Simulation summary

compound & space group & case & functional & remark & result & observed \\
\hline
monoclinic RbZnInAs2 & No. 12 & (100) surface, 20.2 Å film & optB88-vdW & - & electron affinity χ 3.72 eV & - \\
rhombohedral Sr2Pd6BSi & No. 166 & La dopant on a Sr site, 1 in 8 & PBEsol & - & substitution energy E_sub -0.67 eV & - \\
rhombohedral CaMgAu2 & No. 166 & - & LDA & doubtful: it includes the strain energy of another functional's geometry & formation enthalpy -0.67 eV per atom & - \\
monoclinic Al6P5As & No. 5 & - & PBEsol & - & B0 84 GPa & - \\
hexagonal Mg6In2Ga & No. 189 & neutral interstitial Ga, 27-atom cell & optPBE-vdW & - & average DOS within approximately ±0.4 eV of the Fermi level 0.338 states/eV per atom & - \\
triclinic Hf3Zr3CN3 & No. 1 & Ta dopant on a Zr site (next to 2 C and 4 N), 1 in 9 & PBEsol & - & substitution energy E_sub 1.18 eV & - \\
monoclinic Ir2CoGe4 & No. 12 & (110) surface, 9.8 Å film & HSE06 & - & vacuum work function 4.71 eV & - \\
rhombohedral Ba2PbB6O12 & No. 148 & Sr dopant on a Ba site, 1 in 4 & HSE06 & - & calculated widest band gap in the vicinity of the Fermi level 5.368 eV; calculated E_gap (HOMO-LUMO) 5.368 eV & - \\
tetragonal Pd4Zn2SnGe & No. 123 & Li dopant on a Zn site (8-fold site), 1 in 8 & SOGGA & - & average DOS within approximately ±0.4 eV of the Fermi level 0.404 states/eV per atom & - \\
tetragonal Hf4RuRh3 & No. 139 & - & PET-MAD-S 1.6 (machine-learned potential) & - & C44 43.36 GPa; Poisson's ratio from the Hill-averaged bulk and shear moduli 0.388; polycrystalline longitudinal elastic wave velocity vl 3.892 km s⁻¹; polycrystalline shear wave velocity 1.667 km s⁻¹; Debye temperature from elastic constants 217.1 K & - \\
tetragonal CdSnTe2 & No. 123 & - & r2SCAN & - & theoretical density 6.729 g/cm³; mean nearest-neighbor separation 3.105 Å; average distance from Sn to its 6 nearest neighbors 3.107 Å; average distance from Cd to its 6 nearest neighbors 3.107 Å & - \\
rhombohedral MgHg2Zn2Te5 & No. 160 & - & AM05 & doubtful: it includes the strain energy of another functional's geometry & formation enthalpy -0.31 eV per atom & - \\
Eu & P63/mmc & (10-11) surface, 11.6 Å film & r2SCAN & - & vacuum work function 3.00 eV & Eu (bcc, Im-3m): work function 2.5 eV \\
monoclinic germanium carbide (GeC) & No. 10 & - & rVV10 & - & a 5.901 Å; lattice constant b 3.342 Å; cell length c 6.877 Å & - \\
tetragonal NbPd9Al2 & No. 123 & Au dopant on a Pd site (site 2 of 4), 1 in 36 & HSE06 & doubtful & average DOS within approximately ±0.4 eV of the Fermi level 0.210 states/eV per atom & - \\
tetragonal Ta2Ir2Au & No. 127 & Ti dopant on a Ta site, 25% Ti & r2SCAN & - & average DOS within approximately ±0.4 eV of the Fermi level 0.544 states/eV per atom & - \\